Simulation summary

dimerized Si(100) (2×1) precovered with one H per dimer atom and loaded with an additional 0.8 HCl per nm², recoil ejection of SiH2 from the surface, 1.18 nm² cell, 0 K, one simulation of a 6.438 eV kick along the outward normal to the whole SiH₂ unit, which is anchored by 2 Si-Si bonds and whose Si sits 1.78 Å below the top atom by r²SCAN molecular dynamics => height gain of the SiH₂ after 220.36 fs 3.51 Å
H-passivated Si₀.₅Ge₀.₅(100)-2×1 (one H on every dimer atom) after an uptake of 0.8 HCl/nm², recoil ejection of SiH2 from the surface, 1.22 nm² cell, 0 K, one simulation of a 6.202 eV kick along the outward normal to the whole SiH₂ unit, which is anchored by 2 Si-Si bonds and whose Si sits 1.84 Å below the top atom by r²SCAN molecular dynamics => height gain of the SiH₂ after 153.81 fs 3.51 Å, height gain of the SiH₂ after 197.81 fs 4.02 Å